Calculated properties

With r²SCAN+D3(BJ)-ATM, we obtain for Mg₄SnSiO₈ [F4̄3m] (remark: doubtful) a hole eff. mass (directional harmonic avg.) of 3.517 m0.
Calculations on a neutral S vacancy defect (Vac_S) (next to 1 Hf and 2 Zr) in a sheet of HfZr₂S₆ (27-atom cell, from the pure elements) with DFT-r2SCAN (remark: doubtful: it includes the strain energy of another functional's geometry) yield a defect formation energy of 3.62 eV.
With DFT-PBEsol, we obtain for a neutral Ga interstitial in GaInAsSb [R3m] (28-atom cell, from the pure elements) (remark: doubtful: it includes the strain energy of another functional's geometry) a defect formation energy of 0.98 eV.
Calculations on the (110) surface of L10 NiPd [P4/mmm] (5.7 Å film) with DFT-r2SCAN (remark: doubtful: it includes the strain energy of another functional's geometry) yield a γ_surf of 1.93 J m-2.
Calculations on a sheet of B2S2Te [P-3m1] (2 layers) with PBE+D3(BJ) (remark: doubtful: differences from other cells or methods may come from unequal k-meshes, smearings or other settings) yield an electronic DOS in a window of about ±0.2 eV centered on the Fermi energy of 0.298 states/eV per atom.
With DFT-PBEsol, we obtain for Zr₃SnO₈ [R3̄] a density of 6.268 g/cm³, a mean nearest-neighbor separation of 2.084 Å, a lattice parameter a of 7.242 Å, a c lattice constant of 9.107 Å, an average distance from Sn to its 6 nearest neighbors of 2.079 Å and an average distance from Zr to its 6 nearest neighbors of 2.121 Å.
With DFT-PBEsol, we obtain for the (110) facet of L10 FePt (9.5 Å film) (remark: doubtful: the k-mesh, or the interpolation on it, may be too coarse) an electronic DOS in a window of about ±0.2 eV centered on the Fermi energy of 0.855 states/eV per atom and a DOS spin polarization near EF of -51.05 %.
Calculations on FeOCl-type ZrNI with r²SCAN+rVV10 yield a theoretical min. direct gap of 1.666 eV.